Computed values

Calculations on CH₃N(CH₂)NH₂ adsorbed on the Ni(111) surface with optB88-vdW//rev-vdW-DF2 (remark: the same calculation in rev-vdW-DF2 missed its lab check) yield a formation energy referenced to gas-phase CH₄, NH₃ and H₂ of 2.39 eV.

Calculations on SiHBr surface species on a TaSi₂(10-12) slab with silicon termination with r²SCAN+rVV10//rev-vdW-DF2 (remark: the same calculation in rev-vdW-DF2 missed its lab check; the surface itself rearranges) yield a formation energy referenced to gas-phase SiH₄, HBr and H₂ of -1.83 eV.

With r²SCAN, we obtain for nitrogen incorporated in place of oxygen in an amorphous oxide of In, Ga and Zn in the atomic ratio 4:2:3 (at an O site originally bonded to Ga at 1.85 Å, In at 2.09 Å, In at 2.14 Å, Fermi level at the conduction band minimum, against ½N2 and ½O2) (remark: a learned potential made the glass; not checked against measurements, and a related check on crystals missed; one site in one model; includes a lasting rearrangement of the glass) a charged-state formation energy (q = -1) of 4.37 eV.

With RPBE//rev-vdW-DF2, we obtain for Zr(N(CH3)2) adsorbed on Si-terminated ZrSi2(021) (axes c < a < b) (remark: the same calculation in rev-vdW-DF2 missed its lab check) a formation energy relative to Zr(s), CH₄(g), NH₃(g) and H₂(g) of 0.72 eV.

With rev-vdW-DF2, we obtain for N/Ti-terminated TiN(100) with adsorbed CH₃NH (remark: this method missed its lab check) a formation energy referenced to gas-phase CH₄, NH₃ and H₂ of 0.54 eV.

With HSE06 (relaxed in HSE06), we obtain for N on O's site in amorphous In-Ga-Zn oxide (In:Ga:Zn = 3:2:1) (at an O site originally bonded to Ga at 1.87 Å, Zn at 2.04 Å, Zn at 2.09 Å, In at 2.10 Å, Fermi level at the conduction band minimum, against ½N2 and ½O2) (remark: a learned potential made the glass; not checked against measurements, and a related check on crystals missed; one site in one model; includes a lasting rearrangement of the glass) a charged-state formation energy (q = +1) of 6.19 eV.

With optB88-vdW//rev-vdW-DF2, we obtain for CHNH₂ on Si-terminated h-MoSi₂(10-11) (remark: the same calculation in rev-vdW-DF2 missed its lab check) a formation energy referenced to gas-phase CH₄, NH₃ and H₂ of 0.86 eV.

With r²SCAN+rVV10//rev-vdW-DF2, we obtain for CH₃N on Si-terminated RhSi(011) (MnP prototype, axes b < a < c) (remark: the same calculation in rev-vdW-DF2 missed its lab check) a formation energy referenced to gas-phase CH₄, NH₃ and H₂ of 1.55 eV.

Calculations on a +2 charged peroxide defect (self-trapped holes) in amorphous InGaZnO₄ with a low density of 5.53 g cm⁻³ (on atoms within a few Å of an O site at the top of the valence band, originally bonded to Zn at 1.92 Å, Zn at 1.93 Å, Zn at 2.03 Å, In at 2.13 Å, Fermi level at the conduction band minimum, against the perfect film) with HSE06 (remark: a learned potential made the glass; not checked against measurements, and a related check on crystals missed; one site in one model) yield a charged-state formation energy (q = +2) of 3.80 eV.

With HSE06 (relaxed in HSE06), we obtain for interstitial H in amorphous In-Zn-O with an In/Zn atomic ratio of 5/1 (mean over sites, Fermi level at the conduction band minimum, against ½H2) (remark: a learned potential made the glass; not checked against measurements; some of its traps are shallow in r2SCAN, and may ionise in a larger cell) a charged-state formation energy (q = -1) of 0.96 eV.

With r²SCAN, we obtain for interstitial hydrogen near the interface between amorphous SiO₂ and amorphous InGaZnO₄ in model 2 (0.8 Å into the amorphous InGaZnO4 from interface 2, bonded to 1 O at charge +1, bonded to 1 Ga + 1 In at charge -1, Fermi level at the VBM of amorphous InGaZnO4, against H2 molecules) (remark: one site in one model; its depth differs with its charge; not checked against measurements) a ΔHf (q = -1) of 2.66 eV.

Calculations on adsorbed O atom on O-precovered Ru(0001), precoverage 7.5 × 10¹⁴ cm⁻² (1.59 nm² cell) with rev-vdW-DF2 (remark: this method missed its lab check on clean surfaces) yield a formation energy referenced to gas-phase H₂O and H₂ of 0.10 eV.

Calculations on interstitial H near the interface of SiO2 on Si(001) under 1.5% biaxial tension (8.2 Å into the Si from interface 1, bonded to 2 Si at charge +1, bonded to 1 Si at charge -1, Fermi level at the VBM of Si, against H2 molecules) with HISS (remark: one site in one model; not checked against measurements) yield a ΔHf (q = +1) of 0.72 eV, a ΔHf (q = 0) of 1.68 eV and a ΔHf (q = -1) of 2.64 eV.

With r²SCAN+rVV10//rev-vdW-DF2, we obtain for Co/Si-terminated CoSi(100) with adsorbed CH₃C(C)NC (remark: the same calculation in rev-vdW-DF2 missed its lab check; the slab's lower magnetic state isn't used) a formation energy referenced to gas-phase CH₄, NH₃ and H₂ of 6.18 eV.

Calculations on adsorbed Al(CH₃CH(CH₂)CH₃)3Cl on the Al–Ni-terminated (110) surface of NiAl with r²SCAN+rVV10//rev-vdW-DF2 (remark: the same calculation in rev-vdW-DF2 missed its lab check) yield a formation energy relative to Al(s), CH₄(g), HCl(g) and H₂(g) of 6.41 eV.

Calculations on the SiO₂/4H-SiC(1-100) interface with one nearby Si atom replaced by C (2.8 Å into the 4H-SiC from interface 1, at a site bonded to 4 C, Fermi level at the VBM of 4H-SiC, against graphite and Si) with r²SCAN (remark: one site in one model; not checked against measurements) yield a ΔHf (q = 0) of 4.18 eV and a ΔHf (q = -1) of 7.09 eV.